Computed values

compound & case & theory & remark & result \\
\hline
SiH$_3$SiHSiH$_3$* on Si-terminated RhSi(011) (MnP prototype, b < a < c) at a preadsorbed F coverage of 10.1 nm⁻² & lateral cell area: 1.58 nm² & rev-vdW-DF2 & the surface itself rearranges; an adsorbed state may be short-lived; the layer has a lower arrangement that the search missed; may include a further rebuilding of the surface & net adsorbate charge (Bader partitioning of the electron density) 0.78 e; Δφ on adsorption -0.58 eV; largest harmonic frequency of the adsorbed species 2200 cm⁻¹ \\
Al(C2H5)I adsorbed on Al/Cu-terminated θ-CuAl2(101) & - & rev-vdW-DF2 & - & net adsorbate charge (Bader partitioning of the electron density) 0.21 e; ΔΦ (after minus before adsorption) at one adsorbate per 1.41 nm² -0.14 eV; largest harmonic frequency of the adsorbed species 2976 cm⁻¹ \\
N$_2$H$_4$ on Ru(0001) with 1.3 dmpd nm⁻² preadsorbed & 1.59 nm² cell, dmpd: 2,4-dimethylpentadienyl & rev-vdW-DF2 & - & net adsorbate charge (Bader partitioning of the electron density) 0.12 e; Δφ on adsorption -0.55 eV; largest harmonic frequency of the adsorbed species 3337 cm⁻¹ \\
Ir(acac)3(ads) on Ir(211) at a precoverage of 5.5 H nm⁻² & 1.82 nm² cell, acac: acetylacetonate & rev-vdW-DF2 & - & net adsorbate charge (Bader partitioning of the electron density) 0.09 e; Δφ on adsorption -1.83 eV; largest harmonic frequency of the adsorbed species 3112 cm⁻¹ \\
MoCl$_5$ on Si-terminated tetragonal MoSi$_2$(112) in the presence of preadsorbed chlorine (4.8 × 10¹⁴ atoms/cm²) & lateral cell area: 1.24 nm² & rev-vdW-DF2 & the surface itself rearranges; the layer rearranges into a higher form than its reference, and a lower one may exist; it may split as it lands & net adsorbate charge (Bader partitioning of the electron density) -1.31 e; Δφ on adsorption 0.20 eV; largest harmonic frequency of the adsorbed species 352 cm⁻¹ \\
Al(C2H5)3 adsorbed on Al/Co-terminated CoAl(110) precovered with 2.2 PF3 per nm² & 0.91 nm² cell & rev-vdW-DF2 & an adsorbed state may be short-lived; it may split as it lands & net adsorbate charge (Bader partitioning of the electron density) 0.23 e; Δφ on adsorption -0.45 eV; largest harmonic frequency of the adsorbed species 3051 cm⁻¹ \\
adsorbed SiH$_2$I on the silicon-terminated (110) surface of Mo$_3$Si already bearing 3.7 N(CH$_3$)$_2$ per square nanometer & lateral cell area: 1.35 nm² & rev-vdW-DF2 & the search may have missed a lower arrangement of the layer & net adsorbate charge (Bader partitioning of the electron density) -0.42 e; Δφ on adsorption 0.58 eV; largest harmonic frequency of the adsorbed species 2026 cm⁻¹ \\
CH on aluminum-terminated D0₂₃-structured ZrAl$_3$(110) & - & rev-vdW-DF2 & - & net adsorbate charge (Bader partitioning of the electron density) -1.95 e; ΔΦ (after minus before adsorption) at one adsorbate per 1.47 nm² 0.00 eV; largest harmonic frequency of the adsorbed species 2910 cm⁻¹ \\
CH$_3$OH adsorbed on Rh(111) already carrying 11.9 F adatoms per square nanometre & lateral cell area: 1.01 nm² & rev-vdW-DF2 & - & net adsorbate charge (Bader partitioning of the electron density) 0.28 e; Δφ on adsorption -0.89 eV; largest harmonic frequency of the adsorbed species 3086 cm⁻¹ \\
SnCl4 adsorbed on Si(111), with one H on each top Si atom & coverage 0.87 per nm², intact & r2SCAN+rVV10 & - & Bader net charge on the adsorbed molecule or its fragments -0.02 e; adsorbate-induced shift of the vacuum level 0.08 eV \\
cyclo[C(CH$_3$)(SiI$_2$)CHCHCHCH] adsorbed on Si-terminated ZrSi$_2$(021) (axes c < a < b) & - & rev-vdW-DF2 & some starts fell apart, so it may be short-lived & net adsorbate charge (Bader partitioning of the electron density) -1.25 e; ΔΦ (after minus before adsorption) at one adsorbate per 0.92 nm² -0.61 eV; largest harmonic frequency of the adsorbed species 3116 cm⁻¹ \\
Mo(PhEt)2 adsorbed on Mo(321) precovered with 0.6 PhEt per nm² & 1.67 nm² cell, PhEt: ethylbenzene & rev-vdW-DF2 & an adsorbate's ring lies on the surface, and has nearly left its metal & net adsorbate charge (Bader partitioning of the electron density) -1.73 e; Δφ on adsorption -0.56 eV; largest harmonic frequency of the adsorbed species 3096 cm⁻¹ \\
Ta(NMe2)5 adsorbed on fluorinated β-Ga2O3(010), with 2.9 terminal F and 8.7 bridging F per nm² & 0.73 intact molecules per nm² & r2SCAN+rVV10 & partly dissociated, with a bond stretched by over 18%; the surface is metastable, as it has a lower form; a bond of the surface opens & Bader net charge on the adsorbed molecule or its fragments 0.56 e; adsorbate-induced shift of the vacuum level -1.98 eV \\
Al(N(CH3)2) adsorbed on Al/Rh-terminated RhAl(110) precovered with 4.0 Cl per nm² & lateral cell area: 1.01 nm² & rev-vdW-DF2 & - & net adsorbate charge (Bader partitioning of the electron density) 1.29 e; Δφ on adsorption -0.29 eV; largest harmonic frequency of the adsorbed species 3028 cm⁻¹ \\